When a neutral S-on-Se antisite (next to 2 Hf and 1 Zr) in a sheet of Hf2ZrS2Se4 (27-atom cell, from the pure elements) is calculated with r2SCAN, the defect formation enthalpy ΔH_f is -0.38 eV. We ran PBEsol on the (110) surface of ZnMoO4 [P2/c] (3.6 Å film) and found that its electron affinity (EA) is 4.45 eV. When Zn substituting for B in LiBaBO3 [P21/c] (1 in 8) is calculated with optB86b-vdW, the net spin magnetic moment per cell is 1 Bohr magnetons and the maximum local spin moment is 0.275 Bohr magnetons. We ran PBEsol on the (100) surface of Mg4NiO5 [C2/m] (17.1 Å film) and found that its calculated band-gap energy is 0.00 eV. When ordered Ta0.5Nb0.5W [Pmmm, #47] is calculated with WC, the D(E) averaged from about 0.4 eV below to about 0.4 eV above E_F is 0.748 states/eV per atom. When Ba2CuF2O2 [I4/mmm, #139] is calculated with N12, the D(E) averaged from about 0.4 eV below to about 0.4 eV above E_F is 0.124 states/eV per atom. When Mo11Ti [C2/m, #12] is calculated with PBEsol, the D(E) averaged from about 0.4 eV below to about 0.4 eV above E_F is 0.567 states/eV per atom. When a Sb_Ti center in Hf2O8SiTi [I-4m2, #119] (substitution level 1/4) is calculated with MS1, the net spin magnetic moment per cell is 0.999 Bohr magnetons and the maximum local spin moment is 0.209 Bohr magnetons. We ran HSE06 on a Si_Ge center in As2GeZn [P-4m2, #115] (substitution level 1/8) and found that its D(E) averaged from about 0.4 eV below to about 0.4 eV above E_F is 0.022 states/eV per atom. When AuMg5Zn2 [I4/mcm, #140] is calculated with r2SCAN, the ΔH_f is -0.22 eV per atom. When BeAg2Cl4 [I-42m] is calculated with PBEsol, the arithmetic mean of the Voigt and Reuss shear moduli is 3.61 GPa, the Hill Young's modulus E_H is 10.23 GPa, the c11 is 22.45 GPa, the c12 is 17.16 GPa, the c13 is 22.00 GPa and the c33 is 30.11 GPa. We ran HISS on Nb2MoSe6 [C2/m] (remark: doubtful: the k-mesh, or the interpolation on it, may be too coarse) and found that its D(E) averaged from about 0.2 eV below to about 0.2 eV above E_F is 0.176 states/eV per atom. We ran HSEsol on a (0 1 0)-oriented surface of ordered YSc0.5Al0.5N2 [C2/m, #12] (slab thickness = 4.9 Å) and found that its IP is 3.71 eV. We ran HISS on a (10-10)-oriented surface of As2In3P [P-3m1, #164] (slab thickness = 10.2 Å) (remark: doubtful) and found that its D(E) averaged from about 0.2 eV below to about 0.2 eV above E_F is 0.391 states/eV per atom. We ran HSE06+D3(BJ) on a free-standing 2D crystal of HfS2Se2V [Pm, #6] (1L nanosheet) and found that its calculated band-gap energy is 0.00 eV. When a vanadium-for-tungsten substitution in N2W [Fd-3m, #227] (6.25% V-doped) is calculated with r2SCAN, the lattice parameter along the a axis is 8.487 Å, the average distance from the dopant site to its 4 nearest neighbors is 1.793 Å and the change in cell volume per atom is -0.582 %. When the (101) surface of V5W4Cr [P4/mmm] (11.8 Å film) is calculated with vdW-DF-cx, the D(E) averaged from about 0.2 eV below to about 0.2 eV above E_F is 0.912 states/eV per atom. We ran rev-vdW-DF2 on a (0001)-oriented surface of AlSiTa [P3212, #153] (slab thickness = 11.2 Å) and found that its D(E) averaged from about 0.2 eV below to about 0.2 eV above E_F is 0.510 states/eV per atom. When a K_Cs center in Cs2Po2Zn [C2/c, #15] (substitution level 1/12) is calculated with LDA, the calculated max. energy gap near E_F is 1.151 eV and the calculated gap between the highest occupied and lowest unoccupied levels is 1.151 eV. When a (1 0 0)-oriented surface of FePt3 [I4/mmm, #139] (slab thickness = 7.7 Å) is calculated with r2SCAN, the calculated band-gap energy is 0.00 eV. We ran r2SCAN+SOC on SeTi [Pnma, #62] (remark: doubtful: it includes the strain energy of another functional's geometry) and found that its ΔH_f is -1.27 eV per atom. Measurements on SeTi (phase not stated) find a formation enthalpy of -222 kJ/mol (298.15 K, provisional value, uncertainty 42 kJ/mol, phase homogeneity range uncertain, calorimetry). When CoFeMn4 [P21/m, #11] is calculated with PET-OMat-S (machine-learned potential), the V/N is 11.1 Å³ per atom. When CuNaO16P6 [C2/m, #12] is calculated with PBEsol, the effective mass of electrons is 0.69 m₀. We ran r2SCAN on a neutral Cs vacancy (next to 1 As) in Cs4AsI [R-3m] (24-atom cell, from the pure elements) and found that its defect formation enthalpy ΔH_f is 1.04 eV.